Computed values

HfTe4 (space group P4/mcc) was studied in DFT-HSE06, where its volume equals 31.8 Å³ per atom.
Within DFT-r2SCAN, the Hf2ZrAs (130) surface (space group Cmcm, orthorhombic) (remark: on (130), with the saddle 0.60 eV below the gas) is found to have a barrier to splitting gaseous NH3 in r2SCAN of 0.00 eV.
Within DFT-r2SCAN, the Li3LaPt2 (20-1) surface (space group C2/m, monoclinic) is found to have a work function of 2.68 eV.
Ti3CrCo2 (space group Cmmm, orthorhombic) was studied in r2SCAN+rVV10, where its magnetic moment equals 0.35 μB per atom.
CsCl-type LaAg (space group Pm-3m, cubic) was studied in DFT-r2SCAN, where its shear modulus equals 18 GPa and its Young's modulus equals 49 GPa.
the AcIr3Ga2 (21-31) surface (space group P6/mmm, hexagonal) was studied in DFT-r2SCAN, where its surface energy equals 1.67 J/m².
Ca16Al24Cr3TaO64 (space group I-4, tetragonal) was studied in DFT-r2SCAN, where its density equals 2.74 g/cm³, its energy above competing phases equals 49 meV/atom, its cohesive energy equals 6.09 eV/atom and its states at Fermi level equals 0.19 per eV per atom.
the HfOsAs (331) surface (space group F-43m, cubic) was studied in DFT-r2SCAN, where its surface energy equals 1.45 J/m².
Y3BiS6 (space group P21/m, monoclinic) was studied in DFT-HSE06, where its calculated band gap equals 2.71 eV.
Within r2SCAN+U, Lu24Cu7WO48 (space group P1, triclinic) is found to have a calculated band gap of 0.35 eV.
Within DFT-r2SCAN, Pd4Te (space group Fdd2, orthorhombic) is found to have a formation energy of -0.19 eV per atom.
Within r2SCAN+U+rVV10, GdFeO3-type YVO3 is found to have a bulk modulus of 202 GPa.
The (112) surface of CdInAlO4 (space group Cmcm) was studied in DFT-r2SCAN, where its ionization energy equals 6.44 eV.
Within DFT-r2SCAN, the InRuO4 (211) surface (space group I41md, tetragonal) (remark: may be polar) is found to have a surface energy of 1.24 J/m².
SrThV2O8 (space group I-4m2, tetragonal) was studied in DFT-r2SCAN, where its density equals 5.12 g/cm³, its energy above competing phases equals -48 meV/atom and its cohesive energy equals 6.53 eV/atom.
Within DFT-r2SCAN, Mg36C (space group P-3m1, trigonal) (no spin) is found to have a formation energy of 0.03 eV per atom.
15R-ZnS (space group R3m, rhombohedral) was studied in QSGW with the vertex, where its band gap by QSGW with the vertex equals 4.15 eV and its least direct gap by QSGW with the vertex equals 4.15 eV. Measurements on ZnS (phase not stated) find a band gap of 3.54 eV (298 K). Measurements on ZnS (sphalerite, F-43m) find a band gap of 3.6 eV (at Γ).
Within r2SCAN+rVV10, the Hf2Ge (332) surface (space group I4/mcm, tetragonal) is found to have a surface energy of 2.39 J/m².
Within DFT-r2SCAN, BiInS2 (space group R-3m, rhombohedral) is found to have a density of 6.13 g/cm³, an energy above competing phases of 169 meV/atom, a cohesive energy of 3.05 eV/atom and a states at Fermi level of 0.00 per eV per atom.
TiAl3-type TaPd3 was studied in r2SCAN with the RPA's correction, where its mean energy of a set of vacancies with the RPA's correction equals 2.01 eV.
ordered Ge0.125Si0.875O2 (space group P3121, trigonal) was studied in DFT-r2SCAN, where its bulk modulus equals 40 GPa.
Within BEEF-vdW, on RPBE's structures, the Cu3O2 (11-20) surface (space group R-3m, rhombohedral) (remark: relaxed again to a c axis 8% longer than its try's) is found to have an adsorption energy of H by BEEF-vdW of -0.73 eV.
Within RPBE, the Ni3IrSi8 (111) surface (space group Pm-3m, cubic) is found to have an adsorption energy of H by RPBE of 0.01 eV.
CsErCdTe3 (space group Cmcm, orthorhombic) was studied in DFT-r2SCAN, where its shear modulus equals 13 GPa and its Young's modulus equals 32 GPa.
Sc2TiPt3 (space group P4/mmm, tetragonal) was studied in DFT-r2SCAN, where its magnetic moment equals 0.00 μB per atom.
Within r2SCAN+rVV10, CaMg4Zn2 (space group P42/mnm, tetragonal) is found to have a volume of 22.1 Å³ per atom.
the Lu2Ge2O7 (110) surface (space group C2/m, monoclinic) was studied in HSE06, as a correction to r2SCAN, where its ionisation energy by HSE06 equals 8.31 eV and its electron affinity by HSE06 equals 2.56 eV.
Within band alignment in G0W0 (on r2SCAN's bands), the BePbP2 (112) surface (space group I-42d, tetragonal) (remark: from the mean of two faces 0.9 eV apart; about 0.4 eV more on a face of like energy; a learned potential puts a cut that couldn't be used 0.07 J/m² lower) is found to have an ionisation energy by G0W0 of 5.32 eV and an electron affinity by G0W0 at the most stable face of 4.52 eV.
The (111) surface of L12 Pd3Sn (space group Pm-3m) was studied in the study of adsorption in HSE06+D4 (starting from r2SCAN's structures), where its adsorption energy of H by HSE06+D4 equals -0.81 eV, its adsorption energy of CO by HSE06+D4 equals -1.93 eV and its adsorption energy of H less that of CO by HSE06+D4 equals 1.11 eV.
Ba4ZrN4 (space group P-1, triclinic) was studied in DFT-r2SCAN, where its density equals 5.69 g/cm³, its energy above competing phases equals 20 meV/atom and its cohesive energy equals 4.68 eV/atom.
Nd2Fe4Rh13 (space group R3m, rhombohedral) was studied in DFT-r2SCAN, where its formation energy equals -0.24 eV per atom.
A neutral oxygen vacancy in Sr2GeO4 (space group P21/c, monoclinic) (O-rich) was studied in DFT-HSE06, where its formation energy equals 3.76 eV.